At the r²SCAN level, a neutral Br-site vacancy (V(Br)) in rock-salt rubidium bromide (32-atom cell) shows a maximum local spin moment of 0.010 Bohr magnetons.
According to GGA-PBEsol, a neutral Co-site vacancy (V(Co)) in tetragonal LiCoAs (space group P4/nmm) (24-atom cell) has an average nearest-neighbor outward relaxation at the defect site of -0.056 Å and a greatest distance moved by any host atom of 0.180 Å.
At the GLLB-SC level, an isolated sheet of monoclinic Ge₂SSe (space group P2₁/m) (2 layers) shows a harmonic mean of the directional hole effective masses of 0.353 m_0.
According to GGA-PBE, orthorhombic Ca122 (space group Fmmm) (remark: doubtful) has a calculated density of 6.020 g/cm³, a mean nearest-neighbour (NN) spacing of 2.487 Å and a mean interatomic distance between calcium and its 22 nearest neighbouring atoms of 3.416 Å.
According to GGA-PBE, rhombohedral ScAl₂GaO₆ (space group R3) has an average volume per atom of 10 Å3/atom.
According to SevenNet-l3i5 (machine-learned potential), Sc3CdC (space group Pm-3m) has a bulk modulus B0 of 91 GPa.
At the PET-OMAD-S+D3(BJ) (machine-learned potential) level, monoclinic WMoS₂Te₂ (space group Cm) shows a formation energy from the elements of -0.6 eV/atom.
At the GGA-PBEsol level, Al on the Cd site (Al(Cd)) (site 2 of 4) in rhombohedral Cd₄ZnS₃Se₂ (space group R3m) (8.33% Al) shows a calculated largest gap near EF of 0.327 eV and a calculated energy separation between the highest filled and lowest empty states of 0.000 eV.
At the GGA-PBEsol level, the (11-20) surface of K4ZnP2 (space group R-3m) (5.6 Å film) shows a CBM depth below vacuum of 1.4 eV.
At the GGA-PBE level, trigonal ScAlP₂(112̄0) (space group P3m1) (8.0 Å film) shows an ionization energy of 5.2 eV.
According to GGA-PBE, orthorhombic Nb₂VSn (space group Ama2) has an average volume per atom of 18 Å3/atom.
At the MACE-MPA-0 (machine-learned potential) level, tetragonal V₂MnFe(110) (space group P4/mmm) (6.0 Å film) shows a γ_surf of 2.6 J/m2.